Calculated properties

compound, system, theory, remark, result
pair of neutral Ni and Lu atoms in vacuum, "lowest electronic state found, relative to the separated-atom limit", scalar-relativistic Hartree-Fock, not checked against measurements, two-body interaction energy at 1.3 Å separation 31.88 eV; two-body interaction energy at 1.4 Å separation 20.78 eV; two-body interaction energy at 1.5 Å separation 14.12 eV; two-body interaction energy at 1.6 Å separation 10.07 eV; two-body interaction energy at 1.8 Å separation 5.880 eV; two-body interaction energy at 2 Å separation 3.310 eV
an isolated pair of neutral F and Ni atoms, "lowest electronic state found, relative to the separate atoms", scalar-relativistic CCSD(T), "not checked against measurements; less sure, as one determinant describes the pair poorly", two-body interaction energy at 1.5 Å separation -3.363 eV
an isolated pair of neutral O and Ir atoms, "lowest electronic state found, relative to the separate atoms", scalar-relativistic ωB97M-V, not checked against measurements, two-body interaction energy at 0.2 Å separation 9605.3 eV; two-body interaction energy at 0.25 Å separation 5915.7 eV; two-body interaction energy at 0.3 Å separation 3832.8 eV; two-body interaction energy at 0.35 Å separation 2555.7 eV; two-body interaction energy at 0.4 Å separation 1765.4 eV; two-body interaction energy at 0.45 Å separation 1258.0 eV
pair of neutral Zr and La atoms in vacuum, "lowest electronic state found, relative to the separated-atom limit", scalar-relativistic Hartree-Fock, not checked against measurements, two-body interaction energy at 2.4 Å separation 0.399 eV
pair of neutral H and Bi atoms in vacuum, "lowest electronic state found, relative to the separated-atom limit", scalar-relativistic MP2, not checked against measurements, two-body interaction energy at 0.07 Å separation 8885.3 eV; two-body interaction energy at 0.1 Å separation 5054.0 eV; two-body interaction energy at 0.125 Å separation 3443.8 eV; two-body interaction energy at 0.15 Å separation 2451.6 eV; two-body interaction energy at 0.2 Å separation 1368.9 eV; two-body interaction energy at 0.25 Å separation 850.8 eV
pair of neutral Be and Cs atoms in vacuum, "lowest electronic state found, relative to the separated-atom limit", scalar-relativistic ωB97M-V, not checked against measurements, two-body interaction energy at 0.4 Å separation 906.4 eV; two-body interaction energy at 0.45 Å separation 680.8 eV; two-body interaction energy at 0.5 Å separation 519.4 eV; two-body interaction energy at 0.6 Å separation 311.0 eV; two-body interaction energy at 0.7 Å separation 194.1 eV; two-body interaction energy at 0.8 Å separation 127.5 eV
pair of neutral Be and Kr atoms in vacuum, "lowest electronic state found, relative to the separated-atom limit", scalar-relativistic ωB97M-V, not checked against measurements, two-body interaction energy at 0.35 Å separation 901.5 eV; two-body interaction energy at 0.4 Å separation 655.3 eV; two-body interaction energy at 0.45 Å separation 480.6 eV; two-body interaction energy at 0.5 Å separation 358.4 eV; two-body interaction energy at 0.6 Å separation 211.5 eV; two-body interaction energy at 0.7 Å separation 134.5 eV
pair of neutral Si and Zr atoms in vacuum, "lowest electronic state found, relative to the separated-atom limit", scalar-relativistic CCSD(T), not checked against measurements, two-body interaction energy at 1.2 Å separation 46.56 eV; two-body interaction energy at 1.3 Å separation 29.79 eV; two-body interaction energy at 1.4 Å separation 18.84 eV; two-body interaction energy at 1.5 Å separation 11.56 eV; two-body interaction energy at 1.6 Å separation 6.754 eV; two-body interaction energy at 1.8 Å separation 0.969 eV
pair of neutral Cl and W atoms in vacuum, "lowest electronic state found, relative to the separated-atom limit", scalar-relativistic ωB97M-V, "not checked against measurements; lacks spin-orbit coupling, which matters here", two-body interaction energy at 1.6 Å separation 5.569 eV; two-body interaction energy at 1.8 Å separation -0.788 eV; two-body interaction energy at 2 Å separation -3.334 eV
pair of neutral B and Rb atoms in vacuum, "lowest electronic state found, relative to the separated-atom limit", scalar-relativistic CCSD(T), not checked against measurements, two-body interaction energy at 1.5 Å separation 6.742 eV; two-body interaction energy at 1.6 Å separation 4.837 eV; two-body interaction energy at 1.8 Å separation 2.379 eV; two-body interaction energy at 2 Å separation 0.908 eV; two-body interaction energy at 2.2 Å separation 0.046 eV; two-body interaction energy at 2.4 Å separation -0.394 eV
pair of neutral Ne and As atoms in vacuum, "lowest electronic state found, relative to the separated-atom limit", scalar-relativistic PBE0, not checked against measurements, two-body interaction energy at 1 Å separation 51.35 eV; two-body interaction energy at 1.1 Å separation 31.92 eV; two-body interaction energy at 1.2 Å separation 20.45 eV; two-body interaction energy at 1.3 Å separation 13.54 eV; two-body interaction energy at 1.4 Å separation 9.286 eV; two-body interaction energy at 1.5 Å separation 6.616 eV
pair of neutral Kr and Os atoms in vacuum, "lowest electronic state found, relative to the separated-atom limit", scalar-relativistic CCSD(T), not checked against measurements, two-body interaction energy at 0.5 Å separation 3217.8 eV; two-body interaction energy at 0.6 Å separation 1687.3 eV; two-body interaction energy at 0.7 Å separation 958.2 eV; two-body interaction energy at 0.8 Å separation 577.9 eV; two-body interaction energy at 0.9 Å separation 359.6 eV; two-body interaction energy at 1 Å separation 227.5 eV
pair of neutral Si and Fe atoms in vacuum, "lowest electronic state found, relative to the separated-atom limit", scalar-relativistic LDA, not checked against measurements, two-body interaction energy at 0.2 Å separation 6987.2 eV; two-body interaction energy at 0.25 Å separation 4464.5 eV; two-body interaction energy at 0.3 Å separation 2925.6 eV; two-body interaction energy at 0.35 Å separation 1972.5 eV; two-body interaction energy at 0.4 Å separation 1377.0 eV; two-body interaction energy at 0.45 Å separation 990.4 eV
pair of neutral Y and Nb atoms in vacuum, "lowest electronic state found, relative to the separated-atom limit", scalar-relativistic Hartree-Fock, not checked against measurements; the basis may hold a barely bound electron too tightly, two-body interaction energy at 0.35 Å separation 6602.8 eV
pair of neutral Cs and Pb atoms in vacuum, "lowest electronic state found, relative to the separated-atom limit", scalar-relativistic CCSD(T), "not checked against measurements; lacks spin-orbit coupling, which matters here", two-body interaction energy at 1.2 Å separation 174.0 eV; two-body interaction energy at 1.3 Å separation 118.9 eV; two-body interaction energy at 1.4 Å separation 82.66 eV; two-body interaction energy at 1.5 Å separation 58.21 eV; two-body interaction energy at 1.6 Å separation 41.32 eV; two-body interaction energy at 1.8 Å separation 21.04 eV
pair of neutral Ge and Ag atoms in vacuum, "lowest electronic state found, relative to the separated-atom limit", scalar-relativistic r²SCAN, not checked against measurements, two-body interaction energy at 2.2 Å separation -1.653 eV